First-principles data

Q: What does optB88-vdW//rev-vdW-DF2 give for an adlayer of SiH3 on Si-terminated MnP-type RhSi(011) (axes b < a < c) (1.58 nm² cell) (remark: not checked against measurements; at best metastable in rev-vdW-DF2)?
A: The average formation energy per adsorbate at a coverage of 0.6 nm⁻², relative to gas-phase SiH4 and H2 is -1.03 eV, the average formation energy per adsorbate at a coverage of 8.2 nm⁻², relative to gas-phase SiH4 and H2 is -0.57 eV and the average formation energy per adsorbate at a coverage of 8.8 nm⁻², relative to gas-phase SiH4 and H2 is -0.50 eV.

Q: What does rev-vdW-DF2 give for an adlayer of SiF on Ni-terminated δ-Ni2Si(100) (axes b < a < c) (1.05 nm² cell) (remark: not checked against measurements; the surface itself rearranges; at best metastable in rev-vdW-DF2)?
A: The ΔEf per adsorbate at θ = 15.3 nm⁻² (ref. HF(g), SiH4(g), H2(g)) is -1.23 eV.

Q: What does rev-vdW-DF2 give for an adlayer of atomic Cl on Si-terminated C49-TiSi2(021) (axes a < c < b) (1.36 nm² cell) (remark: not checked against measurements; the surface itself rearranges; at best metastable in rev-vdW-DF2; lies above a mixture of thinner and denser layers in rev-vdW-DF2; may be far too high, as forms that rebuild the surface were set aside)?
A: The E_form per adsorbate (mean, 11.8 nm⁻², Cl2(g) reference) is -1.77 eV.

Task: estimate the rev-vdW-DF2 result for hydrogen adatom layer on the aluminum-terminated Al3Ti(110) surface (A = 1.4 nm²) (remark: not checked against measurements; the surface itself rearranges).
Answer: E_form per adsorbate (mean, 23.6 nm⁻², H2(g) reference) -0.06 eV

Q: What does optB88-vdW//rev-vdW-DF2 give for surface-bound CHC on the (111) facet of molybdenum (A = 1.2 nm²) (remark: the surface itself rearranges; at best metastable in rev-vdW-DF2; a forced packing, past saturation)?
A: The average formation energy per adsorbate at a coverage of 14.1 nm⁻², relative to gas-phase CH4 and H2 is 3.05 eV.

Task: estimate the RPBE//rev-vdW-DF2 result for CN adsorbed on Ru/Si-terminated CsCl-type RuSi(110) (A = 0.97 nm²) (remark: not checked against measurements).
Answer: ΔEf per adsorbate at θ = 1.0 nm⁻² (ref. CH4(g), NH3(g), H2(g)) 3.10 eV, ΔEf per adsorbate at θ = 3.1 nm⁻² (ref. CH4(g), NH3(g), H2(g)) 3.18 eV and ΔEf per adsorbate at θ = 4.1 nm⁻² (ref. CH4(g), NH3(g), H2(g)) 3.20 eV

Q: What does RPBE//rev-vdW-DF2 give for an adlayer of EtCp on Ni/Si-terminated NiSi(010) (axes b < a < c) (A = 1.73 nm²) (remark: not checked against measurements)?
A: The average formation energy per adsorbate at a coverage of 4.6 nm⁻², relative to gas-phase CH4 and H2 is 9.12 eV.

Q: What does RPBE//rev-vdW-DF2 give for a layer of atomic hydrogen adsorbed on the nitrogen-terminated (10-11) face of ε-TaN (A = 1.12 nm²) (remark: not checked against measurements)?
A: The E_form per adsorbate (mean, 0.9 nm⁻², H2(g) reference) is -0.80 eV, the E_form per adsorbate (mean, 3.6 nm⁻², H2(g) reference) is -0.80 eV, the E_form per adsorbate (mean, 7.1 nm⁻², H2(g) reference) is -0.71 eV, the E_form per adsorbate (mean, 14.3 nm⁻², H2(g) reference) is -0.49 eV, the E_form per adsorbate (mean, 17.9 nm⁻², H2(g) reference) is -0.43 eV and the E_form per adsorbate (mean, 21.4 nm⁻², H2(g) reference) is -0.26 eV.

Task: estimate the r2SCAN+rVV10//rev-vdW-DF2 result for an adlayer of SiF on Si-terminated HfSi(210) (axes b < c < a) (1.07 nm² cell) (remark: not checked against measurements; at best metastable in rev-vdW-DF2).
Answer: ΔEf per adsorbate at θ = 0.9 nm⁻² (ref. HF(g), SiH4(g), H2(g)) -1.12 eV

Task: estimate the rev-vdW-DF2 result for CH3C-covered Al-terminated Al3Ta(110) (A = 1.4 nm²) (remark: not checked against measurements; the surface itself rearranges; lies above a mixture of thinner and denser layers in rev-vdW-DF2).
Answer: average formation energy per adsorbate at a coverage of 8.6 nm⁻², relative to gas-phase CH4 and H2 2.56 eV

Q: What does r2SCAN+rVV10//rev-vdW-DF2 give for the Cl(ads) layer on the Mo/Si-terminated (110) facet of tetragonal MoSi2 (A = 1.25 nm²) (remark: not checked against measurements; the surface itself rearranges)?
A: The E_form per adsorbate (mean, 12.0 nm⁻², Cl2(g) reference) is -1.53 eV.

Task: estimate the optB88-vdW//rev-vdW-DF2 result for an adlayer of IrCp on Ir(111) (A = 1.61 nm²) (remark: not checked against measurements).
Answer: integral formation energy per adsorbate at 4.3 nm⁻², Ir(s)/CH4(g)/H2(g) references 5.30 eV

Task: estimate the RPBE//rev-vdW-DF2 result for an adlayer of MoCp on Si-terminated Mo3Si(110) (A = 1.35 nm²) (remark: not checked against measurements).
Answer: integral formation energy per adsorbate at 0.7 nm⁻², Mo(s)/CH4(g)/H2(g) references 5.47 eV, integral formation energy per adsorbate at 1.5 nm⁻², Mo(s)/CH4(g)/H2(g) references 5.55 eV, integral formation energy per adsorbate at 2.2 nm⁻², Mo(s)/CH4(g)/H2(g) references 5.66 eV, integral formation energy per adsorbate at 3.0 nm⁻², Mo(s)/CH4(g)/H2(g) references 6.24 eV and integral formation energy per adsorbate at 4.4 nm⁻², Mo(s)/CH4(g)/H2(g) references 6.89 eV

Q: What does RPBE//rev-vdW-DF2 give for surface-bound NH on the (0001) facet of cobalt (A = 0.85 nm²) (remark: not checked against measurements)?
A: The average formation energy per adsorbate at a coverage of 15.3 nm⁻², relative to gas-phase NH3 and H2 is 0.96 eV, the average formation energy per adsorbate at a coverage of 16.5 nm⁻², relative to gas-phase NH3 and H2 is 1.13 eV and the average formation energy per adsorbate at a coverage of 18.8 nm⁻², relative to gas-phase NH3 and H2 is 1.40 eV.

Q: What does rev-vdW-DF2 give for surface-bound C2H5 on the (110) facet of tungsten (A = 1.14 nm²)?
A: The average formation energy per adsorbate at a coverage of 0.9 nm⁻², relative to gas-phase CH4 and H2 is 0.39 eV, the average formation energy per adsorbate at a coverage of 2.6 nm⁻², relative to gas-phase CH4 and H2 is 0.44 eV, the average formation energy per adsorbate at a coverage of 3.5 nm⁻², relative to gas-phase CH4 and H2 is 0.49 eV, the average formation energy per adsorbate at a coverage of 5.3 nm⁻², relative to gas-phase CH4 and H2 is 0.58 eV, the average formation energy per adsorbate at a coverage of 6.1 nm⁻², relative to gas-phase CH4 and H2 is 0.77 eV and the average formation energy per adsorbate at a coverage of 7.9 nm⁻², relative to gas-phase CH4 and H2 is 1.08 eV.

Task: estimate the RPBE//rev-vdW-DF2 result for an adlayer of atomic N on Si-terminated IrSi(011) (axes b < a < c) (1.57 nm² cell) (remark: not checked against measurements; the surface itself rearranges; at best metastable in rev-vdW-DF2; the thin slab's top layer has slid).
Answer: E_form per adsorbate (mean, 10.2 nm⁻², N2(g) reference) 1.08 eV and E_form per adsorbate (mean, 11.4 nm⁻², N2(g) reference) 1.11 eV

Q: What does RPBE//rev-vdW-DF2 give for an adlayer of MoCp on Mo/N-terminated β-Mo2N(001) (A = 1.62 nm²) (remark: not checked against measurements)?
A: The integral formation energy per adsorbate at 0.6 nm⁻², Mo(s)/CH4(g)/H2(g) references is 6.34 eV, the integral formation energy per adsorbate at 1.9 nm⁻², Mo(s)/CH4(g)/H2(g) references is 6.39 eV, the integral formation energy per adsorbate at 3.1 nm⁻², Mo(s)/CH4(g)/H2(g) references is 6.52 eV, the integral formation energy per adsorbate at 3.7 nm⁻², Mo(s)/CH4(g)/H2(g) references is 6.68 eV, the integral formation energy per adsorbate at 4.3 nm⁻², Mo(s)/CH4(g)/H2(g) references is 7.12 eV and the integral formation energy per adsorbate at 4.9 nm⁻², Mo(s)/CH4(g)/H2(g) references is 7.44 eV.

Task: estimate the optB88-vdW//rev-vdW-DF2 result for an adlayer of CH3C on Si-terminated PtSi(011) (axes b < a < c) (1.58 nm² cell) (remark: not checked against measurements; the surface itself rearranges).
Answer: average formation energy per adsorbate at a coverage of 2.5 nm⁻², relative to gas-phase CH4 and H2 2.36 eV, average formation energy per adsorbate at a coverage of 3.8 nm⁻², relative to gas-phase CH4 and H2 2.36 eV, average formation energy per adsorbate at a coverage of 7.6 nm⁻², relative to gas-phase CH4 and H2 2.42 eV and average formation energy per adsorbate at a coverage of 8.9 nm⁻², relative to gas-phase CH4 and H2 2.59 eV

Task: estimate the r2SCAN+rVV10//rev-vdW-DF2 result for nitrogen adatom layer on the aluminum-terminated RuAl(100) surface (A = 1.07 nm²) (remark: not checked against measurements; lies above a mixture of thinner and denser layers in rev-vdW-DF2).
Answer: E_form per adsorbate (mean, 3.7 nm⁻², N2(g) reference) -0.58 eV, E_form per adsorbate (mean, 5.6 nm⁻², N2(g) reference) -0.67 eV, E_form per adsorbate (mean, 7.4 nm⁻², N2(g) reference) -0.73 eV and E_form per adsorbate (mean, 9.3 nm⁻², N2(g) reference) -0.78 eV

Q: What does optB88-vdW//rev-vdW-DF2 give for H adlayer on the mixed N/Ti-terminated TiN(100) surface (A = 1.07 nm²) (remark: not checked against measurements)?
A: The E_form per adsorbate (mean, 0.9 nm⁻², H2(g) reference) is 0.19 eV, the E_form per adsorbate (mean, 3.7 nm⁻², H2(g) reference) is 0.32 eV, the E_form per adsorbate (mean, 5.6 nm⁻², H2(g) reference) is 0.34 eV, the E_form per adsorbate (mean, 9.3 nm⁻², H2(g) reference) is 0.36 eV and the E_form per adsorbate (mean, 11.2 nm⁻², H2(g) reference) is 0.40 eV.

Task: estimate the rev-vdW-DF2 result for carbon adatom layer on the silicon-terminated NbSi2(10-12) surface (A = 1.53 nm²) (remark: not checked against measurements; the surface itself rearranges; at best metastable in rev-vdW-DF2; lies above a mixture of thinner and denser layers in rev-vdW-DF2).
Answer: average formation energy per adsorbate at a coverage of 7.8 nm⁻², relative to gas-phase CH4 and H2 2.18 eV, average formation energy per adsorbate at a coverage of 9.1 nm⁻², relative to gas-phase CH4 and H2 2.26 eV and average formation energy per adsorbate at a coverage of 9.8 nm⁻², relative to gas-phase CH4 and H2 2.28 eV

Task: estimate the rev-vdW-DF2 result for CH3O-covered Si-terminated Mo5Si3(110) (A = 1.01 nm²) (remark: not checked against measurements; the surface itself rearranges; at best metastable in rev-vdW-DF2).
Answer: ΔEf per adsorbate at θ = 11.9 nm⁻² (ref. CH4(g), H2O(g), H2(g)) 0.80 eV

Q: What does RPBE//rev-vdW-DF2 give for an adlayer of NH2 on Si-terminated tetragonal WSi2(112) (1.24 nm² cell) (remark: not checked against measurements; the surface itself rearranges; may be far too high, as forms that rebuild the surface were set aside)?
A: The average formation energy per adsorbate at a coverage of 16.9 nm⁻², relative to gas-phase NH3 and H2 is 0.43 eV.

Task: estimate the RPBE//rev-vdW-DF2 result for surface-bound CHC on the (0001) facet of ruthenium (A = 1.02 nm²) (remark: at best metastable in rev-vdW-DF2; a forced packing, past saturation).
Answer: average formation energy per adsorbate at a coverage of 10.8 nm⁻², relative to gas-phase CH4 and H2 4.24 eV

Task: estimate the RPBE//rev-vdW-DF2 result for an adlayer of acac on Sc/Si-terminated ScSi(010) (axes c < a < b) (1.16 nm² cell, acac: acetylacetonate) (remark: not checked against measurements).
Answer: ΔEf per adsorbate at θ = 0.9 nm⁻² (ref. CH4(g), H2O(g), H2(g)) 4.29 eV, ΔEf per adsorbate at θ = 2.6 nm⁻² (ref. CH4(g), H2O(g), H2(g)) 4.07 eV and ΔEf per adsorbate at θ = 3.4 nm⁻² (ref. CH4(g), H2O(g), H2(g)) 4.23 eV

Q: What does optB88-vdW//rev-vdW-DF2 give for Cl adlayer on the mixed Al/Ir-terminated IrAl(110) surface (A = 1.02 nm²) (remark: not checked against measurements; the surface itself rearranges)?
A: The E_form per adsorbate (mean, 9.8 nm⁻², Cl2(g) reference) is -1.72 eV.

Q: What does optB88-vdW//rev-vdW-DF2 give for oxygen adatom layer on the silicon-terminated NiSi2(111) surface (A = 1.15 nm²) (remark: not checked against measurements; the surface itself rearranges; lies above a mixture of thinner and denser layers in rev-vdW-DF2)?
A: The E_form per adsorbate (mean, 5.2 nm⁻², O2(g) reference) is -2.79 eV and the E_form per adsorbate (mean, 7.8 nm⁻², O2(g) reference) is -2.97 eV.

Task: estimate the r2SCAN+rVV10//rev-vdW-DF2 result for an adlayer of acac on Al/Ni-terminated NiAl(110) (1.64 nm² cell, acac: acetylacetonate) (remark: not checked against measurements).
Answer: ΔEf per adsorbate at θ = 4.3 nm⁻² (ref. CH4(g), H2O(g), H2(g)) 5.13 eV

Q: What does RPBE//rev-vdW-DF2 give for surface-bound CH3O on the mixed Al/Rh-terminated (110) plane of RhAl (A = 1.01 nm²) (remark: not checked against measurements; the surface itself rearranges; at best metastable in rev-vdW-DF2; may be far too high, as forms that rebuild the surface were set aside)?
A: The ΔEf per adsorbate at θ = 12.9 nm⁻² (ref. CH4(g), H2O(g), H2(g)) is 2.05 eV.

Task: estimate the optB88-vdW//rev-vdW-DF2 result for nitrogen adatom layer on the silicon-terminated CoSi2(111) surface (A = 1.12 nm²) (remark: not checked against measurements; the surface itself rearranges; at best metastable in rev-vdW-DF2; lies above a mixture of thinner and denser layers in rev-vdW-DF2).
Answer: E_form per adsorbate (mean, 5.4 nm⁻², N2(g) reference) -0.05 eV

Q: What does r2SCAN+rVV10//rev-vdW-DF2 give for an N,N'-dimethylacetamidinate (Me-amd) adlayer on Al/Co-terminated CoAl(110) (1.6 nm² cell, Me-amd: N,N'-dimethylacetamidinate) (remark: not checked against measurements; the surface itself rearranges; a forced packing, past saturation; the program warned about an electronic state; the slab's lower magnetic state isn't used)?
A: The ΔEf per adsorbate at θ = 4.4 nm⁻² (ref. CH4(g), NH3(g), H2(g)) is 4.35 eV.

Task: estimate the r2SCAN+rVV10//rev-vdW-DF2 result for C adatom layer on the (211) face of rhodium (A = 1.07 nm²) (remark: the slab's lower magnetic state isn't used).
Answer: average formation energy per adsorbate at a coverage of 0.9 nm⁻², relative to gas-phase CH4 and H2 0.93 eV and average formation energy per adsorbate at a coverage of 3.7 nm⁻², relative to gas-phase CH4 and H2 1.19 eV